{"compound": "Hf2AlN MAX phase", "method": "r²SCAN+rVV10", "magnetization M [μB/atom]": 0.00}